Simulation summary

Calculations on Mg$_{4}$GeSe$_{5}$ (I4/m) (+1.5% biaxial strain in the (001) plane) with DFT (PBEsol) (remark: doubtful: two programs disagree under PBEsol) yield an average high-frequency dielectric constant of 11.16 and a n$_{∞}$ (orientational average) of 3.340.

With evGW0@r²SCAN, we obtain for AsNO (Cc) (on the lattice of PNO) a calculated band gap E$_{g}$ of 5.1 eV.

Calculations on AgBr$_{3}$ (R$\bar{3}$m) with HSE06 hybrid DFT yield an average volume per atom of 33 Å^3/atom.

Calculations on ZnCdH$_{2}$O$_{2}$F$_{2}$ (Pm) with r2SCAN meta-GGA (remark: without LO-TO splitting) yield a maximum zone-center phonon frequency (no LO-TO splitting) of 3544 cm⁻¹.

With LDA (VWN), we obtain for Tl$_{2}$ICl (Amm2) a m$_{e}$* of 0.42 m0.

Calculations on 1T-HfS2 (P-3m1) (+1.5% biaxial strain in the (0001) plane, other dimensions held) with rev-vdW-DF2 yield a lowest zone-centre optic mode frequency (negative when imaginary) of 148.8 cm⁻¹.

With DFT (PBEsol), we obtain for Al5P4Sb (Cm) (on the lattice of Ga5P4Sb) (remark: without LO-TO splitting) a maximum zone-center phonon frequency (no LO-TO splitting) of 440 cm⁻¹.

Calculations on LaBiAl2O6 (Imm2) (-3% uniaxial strain along [100]) with r2SCAN meta-GGA yield a lowest zone-centre optic mode frequency (negative when imaginary) of 64.42 cm⁻¹.

Calculations on CsMgAuSe$_{2}$ (Cmme) with r2SCAN meta-GGA yield a ρ of 5.626 g/cm^3, a mean nearest-neighbor separation of 2.725 Å, a unit-cell parameter a of 6.587 Å, a lattice parameter b of 14.60 Å, a lattice parameter c of 6.285 Å and an average distance from Se to its 3 nearest neighbors of 2.554 Å.

Calculations on TiFe2Co2Au (Imm2) (+2% biaxial strain in the (001) plane) with MVS (remark: doubtful) yield an average DOS within approximately ±0.2 eV of the Fermi level of 0.643 states/eV per atom, a spin polarisation near the Fermi level of -30.86 % and a largest atomic spin magnetic moment of 2.833 μ_B.

With r2SCAN meta-GGA, we obtain for Ga$_{7}$P$_{5}$As$_{2}$ (R3m) (remark: doubtful: two programs disagree under PBEsol) a lattice parameter c of 66.85 Å.

With r2SCAN meta-GGA, we obtain for Ba$_{2}$CaTaS$_{6}$ (C2/m) a S-site bond distance averaged over the first neighbor shell of 2.430 Å.

Calculations on AuRh$_{3}$ (P$\bar{6}$m2) with PET-OMat-S (machine-learned potential) yield a lowest zone-centre optic mode frequency (negative when imaginary) of 40.18 cm⁻¹.

Calculations on AlIn2B2As5 (Cm) with DFT (PBEsol) yield an E$_{f}$ of 0.0 eV/atom.

With r2SCAN meta-GGA, we obtain for Pd3Nb2O8 (P-1) (remark: without LO-TO splitting) a maximum zone-center phonon frequency (no LO-TO splitting) of 779 cm⁻¹.

Calculations on Ga4NAs3 (Pmm2) (on the lattice of Ga4NP3) with OFR2 yield an average DOS within approximately ±0.2 eV of the Fermi level of 0.030 states/eV per atom.

Calculations on HfSnO$_{4}$ (Cmmm) (+1% biaxial strain in the (001) plane) with DFT (PBEsol) yield an energy relative to the unstrained structure of 2.432 meV/atom and an average in-plane stress (tensile positive) of 3.331 GPa.

Calculations on SrCaAuSb (F$\bar{4}$3m) with DFT-LDA yield a harmonic mean of the directional hole effective masses of 0.086 m0, a Voigt–Reuss–Hill shear modulus of 25.97 GPa, a Young's modulus (Voigt–Reuss–Hill average) of 66.84 GPa, a C11 of 99.57 GPa and a C12 of 28.69 GPa.

Calculations on Rh$_{5}$Pb$_{3}$ (Cmmm) with HSE06 hybrid DFT (remark: without LO-TO splitting) yield a maximum zone-center phonon frequency (no LO-TO splitting) of 208 cm⁻¹.

With DFT-LDA, we obtain for Tl3OI (Pm-3m) (remark: without LO-TO splitting) a maximum zone-center phonon frequency (no LO-TO splitting) of 63 cm⁻¹.

Calculations on Sr2Zn4InGaGe2 (Amm2) with DFT (PBEsol) yield a lowest zone-centre optic mode frequency (negative when imaginary) of 54.84 cm⁻¹.

Experiment gives unstrained Ti3N4 (phase not stated) an optical gap of 0.93 eV. Calculations on trititanium tetranitride (Ti$_{3}$N$_{4}$) (C2/m) (on the lattice of Hf3N4) with HSE06 hybrid DFT yield a calculated band gap E$_{g}$ of 1.4 eV.

With HSE06 hybrid DFT, we obtain for MoPd$_{3}$ (P6$_{3}$/mmc) an E$_{f}$ of 0.0 eV/atom.

With SG4, we obtain for LiSr2PO (P4/mmm) (remark: without LO-TO splitting) a maximum zone-center phonon frequency (no LO-TO splitting) of 388 cm⁻¹.

With GAM, we obtain for chalcopyrite zinc silicon nitride (+2% biaxial strain in the (110) plane, other dimensions held) a calculated band gap E$_{g}$ of 3.3 eV.

Calculations on CsNaMnTe2 (I-4m2) with HSE06 hybrid DFT yield a net magnetic moment μ of 1.0 μ_B/atom.

Calculations on Hf$_{4}$SnPN$_{2}$ (P$\bar{6}$m2) with r²SCAN+SOC yield an E$_{f}$ of -1.3 eV/atom.

Calculations on MgHf$_{3}$N$_{4}$ (Pm$\bar{3}$m) (+1.2% shear strain between [001] and [110]) with LAK yield an average DOS within approximately ±0.2 eV of the Fermi level of 0.142 states/eV per atom, an energy relative to the unstrained structure of 0.902 meV/atom and a τ of 2.121 GPa.

With DFT (PBEsol), we obtain for NaMg2InSeS3 (Cm) a m$_{e}$* of 0.25 m0.

With rev-vdW-DF2, we obtain for Pt$_{4}$CuAgGa$_{2}$ (Cmmm) an average DOS within approximately ±0.4 eV of the Fermi level of 0.260 states/eV per atom.

With DFT-LDA, we obtain for hafnium(IV) oxide (HfO$_{2}$) (P4$_{2}$/nmc) (+5.4% shear strain between [001] and [110]) a lowest zone-centre optic mode frequency (negative when imaginary) of 104.8 cm⁻¹.

With DFT (PBEsol), we obtain for Sr$_{2}$CdPbS$_{4}$ (P2/m) a m$_{e}$* of 0.26 m0.